Relaxed structures from a DFT study of Al(acac)Cl adsorbed on Al/Cu-terminated η2-CuAl(001) (axes b < c < a)

They can include metastable forms and reference structures, such as a clean host or a free molecule. Learned potentials proposed many of the starting structures, and made any amorphous part.

A slab (Al61C5ClCu55H7O2), relaxed in rev-vdW-DF2 with the first 80 atoms held:
131
Lattice="11.861 0 0 -5.7262 10.3872 0 0 0 30" pbc="T T F"
Al 3.222 1.439 6
Cu 5.719 1.651 6.026
Al -0.295 3.516 6
Cu 2.202 3.728 6.026
Al 8.048 5.594 6
Cu -1.315 5.806 6.026
Al 4.531 7.671 6
Cu 7.028 7.883 6.026
Al 1.013 9.749 6
Cu 3.511 9.961 6.026
Al 8.217 1.863 6.053
Al 4.699 3.94 6.053
Al 1.182 6.018 6.053
Al -2.335 8.095 6.053
Al 6.008 10.173 6.053
Cu 1.074 1.818 7.314
Cu 9.417 3.895 7.314
Cu 5.9 5.973 7.314
Cu 2.382 8.05 7.314
Cu -1.135 10.128 7.314
Cu 10.333 1.429 7.399
Cu 6.815 3.507 7.399
Cu 3.298 5.584 7.399
Cu -0.219 7.662 7.399
Cu -3.737 9.739 7.399
Al 5.745 1.694 8.638
Al 2.228 3.772 8.638
Al -1.29 5.849 8.638
Al 7.054 7.926 8.638
Al 3.536 10.004 8.638
Al 2.954 0.985 8.86
Al -0.563 3.063 8.86
Al 7.78 5.14 8.86
Al 4.263 7.217 8.86
Al 0.745 9.295 8.86
Al 0.163 0.276 9.083
Al 8.507 2.353 9.083
Al 4.989 4.431 9.083
Al 1.472 6.508 9.083
Al -2.046 8.586 9.083
Cu 7.436 0.541 10.321
Cu 3.919 2.618 10.321
Cu 0.401 4.696 10.321
Cu -3.116 6.773 10.321
Cu 5.227 8.851 10.321
Cu 4.834 0.152 10.406
Cu 1.317 2.229 10.406
Cu -2.201 4.307 10.406
Cu 6.143 6.384 10.406
Cu 2.625 8.462 10.406
Al 9.552 0.107 11.668
Cu 0.189 0.319 11.694
Al 2.686 0.531 11.72
Al 6.035 2.185 11.668
Cu 8.532 2.397 11.694
Al -0.832 2.608 11.72
Al 2.517 4.262 11.668
Cu 5.015 4.474 11.694
Al 7.512 4.686 11.72
Al -1 6.34 11.668
Cu 1.497 6.551 11.694
Al 3.995 6.763 11.72
Al -4.518 8.417 11.668
Cu -2.02 8.629 11.694
Al 0.477 8.841 11.72
Cu 7.404 0.486 12.982
Cu 3.886 2.564 12.982
Cu 0.369 4.641 12.982
Cu -3.148 6.718 12.982
Cu 5.195 8.796 12.982
Cu 4.802 0.097 13.067
Cu 1.284 2.175 13.067
Cu -2.233 4.252 13.067
Cu 6.111 6.33 13.067
Cu 2.593 8.407 13.067
Al 0.214 0.362 14.305
Al 8.557 2.44 14.305
Al 5.04 4.517 14.305
Al 1.523 6.595 14.305
Al -1.995 8.672 14.305
Al 5.784 1.758 14.529
Al 2.27 3.844 14.541
Al -1.222 5.905 14.54
Al 3.588 10.072 14.527
Al 7.051 7.981 14.565
Al 2.988 1.025 14.717
Al -0.518 3.09 14.733
Al 7.796 5.165 14.723
Al 4.272 7.291 14.766
Al 0.769 9.339 14.763
Cu 6.728 3.362 16.04
Cu -2.874 7.161 16.021
Cu -3.788 9.597 16.019
Cu 10.237 1.293 16.07
Cu 3.239 5.459 16.083
Cu -0.362 7.549 16.12
Cu 7.683 0.973 16.181
Cu 4.193 3.083 16.182
Cu 0.653 5.164 16.205
Cu 5.538 9.29 16.253
Al 0.598 1.009 17.066
Al 8.928 3.099 17.137
Al 5.462 5.19 17.147
Al 1.905 7.241 17.097
Cu 3.035 1.164 17.174
Cu -0.482 3.234 17.215
Cu 7.86 5.274 17.192
Al 5.461 1.228 17.262
Al 1.995 3.409 17.309
Cu 4.432 7.388 17.28
Cu 0.793 9.431 17.269
Al 3.304 9.61 17.295
Al -1.484 5.532 17.452
Al -1.8 9.172 17.524
Al 7.031 7.678 17.559
O -3.823 7.766 19.185
O -1.684 5.973 19.271
Al 8.32 5.958 19.409
C -2.683 8.729 19.385
H -4.109 10.361 19.532
H 0.875 5.939 20.08
C -1.027 6.917 20.078
C -3.281 9.922 20.11
C -1.544 8.156 20.155
H 3.2 0.323 20.258
C 0.155 6.372 20.796
H -1.024 8.864 20.807
H -3.677 9.619 21.095
Cl 7.743 5.215 21.314
H 0.661 7.157 21.373
H -0.143 5.561 21.48

A slab (Al61C5ClCu55H7O2), relaxed in rev-vdW-DF2 with the first 80 atoms held:
131
Lattice="11.861 0 0 -5.7262 10.3872 0 0 0 30" pbc="T T F"
Al 3.222 1.439 6
Cu 5.719 1.651 6.026
Al -0.295 3.516 6
Cu 2.202 3.728 6.026
Al 8.048 5.594 6
Cu -1.315 5.806 6.026
Al 4.531 7.671 6
Cu 7.028 7.883 6.026
Al 1.013 9.749 6
Cu 3.511 9.961 6.026
Al 8.217 1.863 6.053
Al 4.699 3.94 6.053
Al 1.182 6.018 6.053
Al -2.335 8.095 6.053
Al 6.008 10.173 6.053
Cu 1.074 1.818 7.314
Cu 9.417 3.895 7.314
Cu 5.9 5.973 7.314
Cu 2.382 8.05 7.314
Cu -1.135 10.128 7.314
Cu 10.333 1.429 7.399
Cu 6.815 3.507 7.399
Cu 3.298 5.584 7.399
Cu -0.219 7.662 7.399
Cu -3.737 9.739 7.399
Al 5.745 1.694 8.638
Al 2.228 3.772 8.638
Al -1.29 5.849 8.638
Al 7.054 7.926 8.638
Al 3.536 10.004 8.638
Al 2.954 0.985 8.86
Al -0.563 3.063 8.86
Al 7.78 5.14 8.86
Al 4.263 7.217 8.86
Al 0.745 9.295 8.86
Al 0.163 0.276 9.083
Al 8.507 2.353 9.083
Al 4.989 4.431 9.083
Al 1.472 6.508 9.083
Al -2.046 8.586 9.083
Cu 7.436 0.541 10.321
Cu 3.919 2.618 10.321
Cu 0.401 4.696 10.321
Cu -3.116 6.773 10.321
Cu 5.227 8.851 10.321
Cu 4.834 0.152 10.406
Cu 1.317 2.229 10.406
Cu -2.201 4.307 10.406
Cu 6.143 6.384 10.406
Cu 2.625 8.462 10.406
Al 9.552 0.107 11.668
Cu 0.189 0.319 11.694
Al 2.686 0.531 11.72
Al 6.035 2.185 11.668
Cu 8.532 2.397 11.694
Al -0.832 2.608 11.72
Al 2.517 4.262 11.668
Cu 5.015 4.474 11.694
Al 7.512 4.686 11.72
Al -1 6.34 11.668
Cu 1.497 6.551 11.694
Al 3.995 6.763 11.72
Al -4.518 8.417 11.668
Cu -2.02 8.629 11.694
Al 0.477 8.841 11.72
Cu 7.404 0.486 12.982
Cu 3.886 2.564 12.982
Cu 0.369 4.641 12.982
Cu -3.148 6.718 12.982
Cu 5.195 8.796 12.982
Cu 4.802 0.097 13.067
Cu 1.284 2.175 13.067
Cu -2.233 4.252 13.067
Cu 6.111 6.33 13.067
Cu 2.593 8.407 13.067
Al 0.214 0.362 14.305
Al 8.557 2.44 14.305
Al 5.04 4.517 14.305
Al 1.523 6.595 14.305
Al -1.995 8.672 14.305
Al 5.81 1.763 14.523
Al 2.265 3.845 14.53
Al -1.235 5.916 14.548
Al 7.105 7.962 14.536
Al 3.509 10.026 14.604
Al -0.527 3.111 14.701
Al 7.825 5.162 14.738
Al 4.275 7.224 14.695
Al 3.004 1.051 14.83
Al 0.737 9.382 14.773
Cu 10.236 1.325 15.969
Cu 5.48 9.236 16.01
Cu -3.842 9.614 16.034
Cu 6.717 3.368 16.073
Cu 3.227 5.428 16.075
Cu -0.27 7.543 16.091
Cu 4.153 3.007 16.214
Cu 0.693 5.182 16.211
Cu -2.859 7.227 16.163
Cu 7.744 0.985 16.267
Al 8.93 3.091 17.098
Al 5.43 5.175 17.123
Al 1.989 7.316 17.1
Al 0.411 0.993 17.225
Cu -0.5 3.284 17.165
Cu 7.867 5.315 17.227
Cu 4.402 7.38 17.166
Al -1.606 9.291 17.159
Al 5.508 1.285 17.322
Al 1.958 3.315 17.289
Al -1.525 5.509 17.322
Cu 0.928 9.476 17.297
Cu 2.956 1.041 17.449
Al 6.878 7.623 17.435
Al 3.614 9.791 17.641
O 0.031 0.393 18.93
O 7.207 8.361 19.134
Al -3.997 10.111 19.245
C 4.848 10.236 19.356
H 9.793 1.843 19.706
C 6.113 8.112 20.014
C 5.059 8.953 20.068
H 6.524 6.016 20.221
C 9.937 0.899 20.257
H 8.952 0.556 20.61
H 4.262 8.67 20.762
C 6.324 6.9 20.851
H 10.572 1.112 21.134
Cl -3.293 10.325 21.247
H 5.449 6.699 21.482
H 7.206 7.041 21.497

A slab (Al61C5ClCu55H7O2), relaxed in rev-vdW-DF2 with the first 80 atoms held:
131
Lattice="11.861 0 0 -5.7262 10.3872 0 0 0 30" pbc="T T F"
Al 3.222 1.439 6
Cu 5.719 1.651 6.026
Al -0.295 3.516 6
Cu 2.202 3.728 6.026
Al 8.048 5.594 6
Cu -1.315 5.806 6.026
Al 4.531 7.671 6
Cu 7.028 7.883 6.026
Al 1.013 9.749 6
Cu 3.511 9.961 6.026
Al 8.217 1.863 6.053
Al 4.699 3.94 6.053
Al 1.182 6.018 6.053
Al -2.335 8.095 6.053
Al 6.008 10.173 6.053
Cu 1.074 1.818 7.314
Cu 9.417 3.895 7.314
Cu 5.9 5.973 7.314
Cu 2.382 8.05 7.314
Cu -1.135 10.128 7.314
Cu 10.333 1.429 7.399
Cu 6.815 3.507 7.399
Cu 3.298 5.584 7.399
Cu -0.219 7.662 7.399
Cu -3.737 9.739 7.399
Al 5.745 1.694 8.638
Al 2.228 3.772 8.638
Al -1.29 5.849 8.638
Al 7.054 7.926 8.638
Al 3.536 10.004 8.638
Al 2.954 0.985 8.86
Al -0.563 3.063 8.86
Al 7.78 5.14 8.86
Al 4.263 7.217 8.86
Al 0.745 9.295 8.86
Al 0.163 0.276 9.083
Al 8.507 2.353 9.083
Al 4.989 4.431 9.083
Al 1.472 6.508 9.083
Al -2.046 8.586 9.083
Cu 7.436 0.541 10.321
Cu 3.919 2.618 10.321
Cu 0.401 4.696 10.321
Cu -3.116 6.773 10.321
Cu 5.227 8.851 10.321
Cu 4.834 0.152 10.406
Cu 1.317 2.229 10.406
Cu -2.201 4.307 10.406
Cu 6.143 6.384 10.406
Cu 2.625 8.462 10.406
Al 9.552 0.107 11.668
Cu 0.189 0.319 11.694
Al 2.686 0.531 11.72
Al 6.035 2.185 11.668
Cu 8.532 2.397 11.694
Al -0.832 2.608 11.72
Al 2.517 4.262 11.668
Cu 5.015 4.474 11.694
Al 7.512 4.686 11.72
Al -1 6.34 11.668
Cu 1.497 6.551 11.694
Al 3.995 6.763 11.72
Al -4.518 8.417 11.668
Cu -2.02 8.629 11.694
Al 0.477 8.841 11.72
Cu 7.404 0.486 12.982
Cu 3.886 2.564 12.982
Cu 0.369 4.641 12.982
Cu -3.148 6.718 12.982
Cu 5.195 8.796 12.982
Cu 4.802 0.097 13.067
Cu 1.284 2.175 13.067
Cu -2.233 4.252 13.067
Cu 6.111 6.33 13.067
Cu 2.593 8.407 13.067
Al 0.214 0.362 14.305
Al 8.557 2.44 14.305
Al 5.04 4.517 14.305
Al 1.523 6.595 14.305
Al -1.995 8.672 14.305
Al 5.817 1.761 14.511
Al 2.26 3.846 14.498
Al -1.268 5.916 14.526
Al 7.092 7.983 14.524
Al 3.584 10.071 14.536
Al 2.984 0.983 14.697
Al 4.294 7.263 14.715
Al 0.77 9.33 14.74
Al -0.55 3.135 14.814
Al 7.788 5.178 14.777
Cu 4.165 2.982 16.014
Cu 3.207 5.461 15.971
Cu 10.262 1.305 16.103
Cu 6.664 3.381 16.135
Cu 0.661 5.094 16.098
Cu -0.293 7.489 16.067
Cu -3.834 9.566 16.063
Cu 7.699 0.972 16.164
Cu -2.906 7.166 16.189
Cu 5.484 9.285 16.186
Al 8.917 3.061 17.137
Al -1.632 9.226 17.131
Al 0.601 0.996 17.155
Cu 3.072 1.049 17.169
Cu 4.293 7.337 17.186
Al 6.709 7.4 17.243
Cu 0.828 9.425 17.223
Al 5.505 1.29 17.26
Al 2.14 3.304 17.29
Cu 7.763 5.237 17.314
Al -1.566 5.446 17.314
Al 3.27 9.552 17.254
Cu -0.397 3.277 17.42
Al 1.812 7.098 17.354
Al 5.06 4.901 17.594
O 2.508 3.985 18.951
O 1.499 6.431 19.094
Al 0.816 4.699 19.219
C 3.846 4.525 19.347
H 4.589 2.533 19.789
C 3.655 5.834 20.014
C 2.605 6.682 19.954
H 2.201 8.781 20.139
C 4.465 3.504 20.294
H 5.458 3.845 20.626
H 4.462 6.128 20.691
C 2.416 7.906 20.778
H 3.83 3.348 21.183
Cl 0.082 4.497 21.211
H 1.55 7.775 21.447
H 3.306 8.116 21.384

A slab (Al61C5ClCu55H7O2), relaxed in rev-vdW-DF2 with the first 80 atoms held:
131
Lattice="11.861 0 0 -5.7262 10.3872 0 0 0 30" pbc="T T F"
Al 3.222 1.439 6
Cu 5.719 1.651 6.026
Al -0.295 3.516 6
Cu 2.202 3.728 6.026
Al 8.048 5.594 6
Cu -1.315 5.806 6.026
Al 4.531 7.671 6
Cu 7.028 7.883 6.026
Al 1.013 9.749 6
Cu 3.511 9.961 6.026
Al 8.217 1.863 6.053
Al 4.699 3.94 6.053
Al 1.182 6.018 6.053
Al -2.335 8.095 6.053
Al 6.008 10.173 6.053
Cu 1.074 1.818 7.314
Cu 9.417 3.895 7.314
Cu 5.9 5.973 7.314
Cu 2.382 8.05 7.314
Cu -1.135 10.128 7.314
Cu 10.333 1.429 7.399
Cu 6.815 3.507 7.399
Cu 3.298 5.584 7.399
Cu -0.219 7.662 7.399
Cu -3.737 9.739 7.399
Al 5.745 1.694 8.638
Al 2.228 3.772 8.638
Al -1.29 5.849 8.638
Al 7.054 7.926 8.638
Al 3.536 10.004 8.638
Al 2.954 0.985 8.86
Al -0.563 3.063 8.86
Al 7.78 5.14 8.86
Al 4.263 7.217 8.86
Al 0.745 9.295 8.86
Al 0.163 0.276 9.083
Al 8.507 2.353 9.083
Al 4.989 4.431 9.083
Al 1.472 6.508 9.083
Al -2.046 8.586 9.083
Cu 7.436 0.541 10.321
Cu 3.919 2.618 10.321
Cu 0.401 4.696 10.321
Cu -3.116 6.773 10.321
Cu 5.227 8.851 10.321
Cu 4.834 0.152 10.406
Cu 1.317 2.229 10.406
Cu -2.201 4.307 10.406
Cu 6.143 6.384 10.406
Cu 2.625 8.462 10.406
Al 9.552 0.107 11.668
Cu 0.189 0.319 11.694
Al 2.686 0.531 11.72
Al 6.035 2.185 11.668
Cu 8.532 2.397 11.694
Al -0.832 2.608 11.72
Al 2.517 4.262 11.668
Cu 5.015 4.474 11.694
Al 7.512 4.686 11.72
Al -1 6.34 11.668
Cu 1.497 6.551 11.694
Al 3.995 6.763 11.72
Al -4.518 8.417 11.668
Cu -2.02 8.629 11.694
Al 0.477 8.841 11.72
Cu 7.404 0.486 12.982
Cu 3.886 2.564 12.982
Cu 0.369 4.641 12.982
Cu -3.148 6.718 12.982
Cu 5.195 8.796 12.982
Cu 4.802 0.097 13.067
Cu 1.284 2.175 13.067
Cu -2.233 4.252 13.067
Cu 6.111 6.33 13.067
Cu 2.593 8.407 13.067
Al 0.214 0.362 14.305
Al 8.557 2.44 14.305
Al 5.04 4.517 14.305
Al 1.523 6.595 14.305
Al -1.995 8.672 14.305
Al 5.748 1.777 14.509
Al 2.272 3.84 14.504
Al -1.253 5.915 14.545
Al 7.112 7.986 14.536
Al 3.589 10.066 14.513
Al 7.809 5.178 14.714
Al 4.301 7.235 14.721
Al 2.975 1.051 14.758
Al -0.512 3.11 14.815
Al 0.768 9.345 14.823
Cu 7.658 0.935 16.012
Cu 6.713 3.371 16.037
Cu 3.196 5.42 16.047
Cu 10.203 1.301 16.076
Cu -0.293 7.515 16.101
Cu 5.485 9.276 16.125
Cu -3.802 9.612 16.078
Cu 4.167 3.052 16.189
Cu 0.627 5.084 16.206
Cu -2.84 7.242 16.203
Al 5.4 5.151 17.088
Al 1.9 7.201 17.105
Al -1.567 9.335 17.131
Al 0.562 0.917 17.232
Cu 7.837 5.35 17.183
Cu 4.343 7.347 17.199
Cu 3.071 1.138 17.274
Al 8.784 3.087 17.267
Al 1.958 3.333 17.288
Al -1.559 5.396 17.302
Al 6.803 7.574 17.318
Al 3.326 9.58 17.301
Al 5.593 1.375 17.366
Cu -0.545 3.116 17.399
Cu 0.895 9.459 17.444
O 3.397 10.285 18.985
Al 10.111 1.449 19.128
O 8.573 2.501 19.054
C 1.947 10.03 19.291
C 7.354 2.156 19.641
H 6.581 4.158 19.591
C 6.966 0.851 19.721
H 2.401 8.013 19.947
H 6.038 0.661 20.268
C 6.663 3.305 20.288
C 1.898 8.918 20.322
H 5.661 3.024 20.639
H 0.854 8.661 20.554
Cl 10.948 1.539 21.088
H 7.258 3.658 21.148
H 2.406 9.224 21.255

A slab (Al61C5ClCu55H7O2), relaxed in rev-vdW-DF2 with the first 80 atoms held:
131
Lattice="11.861 0 0 -5.7262 10.3872 0 0 0 30" pbc="T T F"
Al 3.222 1.439 6
Cu 5.719 1.651 6.026
Al -0.295 3.516 6
Cu 2.202 3.728 6.026
Al 8.048 5.594 6
Cu -1.315 5.806 6.026
Al 4.531 7.671 6
Cu 7.028 7.883 6.026
Al 1.013 9.749 6
Cu 3.511 9.961 6.026
Al 8.217 1.863 6.053
Al 4.699 3.94 6.053
Al 1.182 6.018 6.053
Al -2.335 8.095 6.053
Al 6.008 10.173 6.053
Cu 1.074 1.818 7.314
Cu 9.417 3.895 7.314
Cu 5.9 5.973 7.314
Cu 2.382 8.05 7.314
Cu -1.135 10.128 7.314
Cu 10.333 1.429 7.399
Cu 6.815 3.507 7.399
Cu 3.298 5.584 7.399
Cu -0.219 7.662 7.399
Cu -3.737 9.739 7.399
Al 5.745 1.694 8.638
Al 2.228 3.772 8.638
Al -1.29 5.849 8.638
Al 7.054 7.926 8.638
Al 3.536 10.004 8.638
Al 2.954 0.985 8.86
Al -0.563 3.063 8.86
Al 7.78 5.14 8.86
Al 4.263 7.217 8.86
Al 0.745 9.295 8.86
Al 0.163 0.276 9.083
Al 8.507 2.353 9.083
Al 4.989 4.431 9.083
Al 1.472 6.508 9.083
Al -2.046 8.586 9.083
Cu 7.436 0.541 10.321
Cu 3.919 2.618 10.321
Cu 0.401 4.696 10.321
Cu -3.116 6.773 10.321
Cu 5.227 8.851 10.321
Cu 4.834 0.152 10.406
Cu 1.317 2.229 10.406
Cu -2.201 4.307 10.406
Cu 6.143 6.384 10.406
Cu 2.625 8.462 10.406
Al 9.552 0.107 11.668
Cu 0.189 0.319 11.694
Al 2.686 0.531 11.72
Al 6.035 2.185 11.668
Cu 8.532 2.397 11.694
Al -0.832 2.608 11.72
Al 2.517 4.262 11.668
Cu 5.015 4.474 11.694
Al 7.512 4.686 11.72
Al -1 6.34 11.668
Cu 1.497 6.551 11.694
Al 3.995 6.763 11.72
Al -4.518 8.417 11.668
Cu -2.02 8.629 11.694
Al 0.477 8.841 11.72
Cu 7.404 0.486 12.982
Cu 3.886 2.564 12.982
Cu 0.369 4.641 12.982
Cu -3.148 6.718 12.982
Cu 5.195 8.796 12.982
Cu 4.802 0.097 13.067
Cu 1.284 2.175 13.067
Cu -2.233 4.252 13.067
Cu 6.111 6.33 13.067
Cu 2.593 8.407 13.067
Al 0.214 0.362 14.305
Al 8.557 2.44 14.305
Al 5.04 4.517 14.305
Al 1.523 6.595 14.305
Al -1.995 8.672 14.305
Al 5.778 1.757 14.534
Al 2.273 3.852 14.542
Al -1.216 5.87 14.548
Al 7.044 7.998 14.539
Al 3.582 10.076 14.532
Al 2.99 1.04 14.746
Al 7.788 5.15 14.704
Al 4.262 7.28 14.749
Al -0.505 3.092 14.756
Al 0.772 9.348 14.754
Cu -2.891 7.137 15.94
Cu 6.717 3.36 16.041
Cu -0.338 7.546 16.046
Cu -3.795 9.598 16.026
Cu 10.231 1.307 16.079
Cu 3.256 5.442 16.102
Cu 7.67 0.973 16.191
Cu 4.185 3.056 16.207
Cu 0.647 5.171 16.236
Cu 5.515 9.31 16.225
Al 0.578 1.009 17.103
Al 8.922 3.109 17.142
Al 1.915 7.239 17.079
Cu 3.021 1.108 17.241
Al 5.471 5.171 17.223
Cu 7.878 5.274 17.164
Cu 4.443 7.389 17.244
Al 5.441 1.198 17.277
Cu -0.506 3.276 17.259
Al 1.987 3.385 17.309
Cu 0.78 9.412 17.26
Al 3.294 9.609 17.299
Al -1.535 5.633 17.5
Al 7.032 7.703 17.458
Al -1.823 9.059 17.498
O -3.938 7.64 19.132
C -2.487 8.066 19.227
C -1.539 6.875 19.427
H -0.49 7.2 19.387
Al 7.572 5.834 19.458
C -1.756 5.794 20.297
H -3.069 9.865 20.294
Cl 5.69 5.413 20.436
C -2.426 8.984 20.445
H 0.345 5.334 20.536
H -0.763 3.922 20.594
O -2.964 5.378 20.585
H -1.395 9.341 20.601
C -0.638 4.981 20.87
H -2.757 8.464 21.362
H -0.69 5.039 21.969
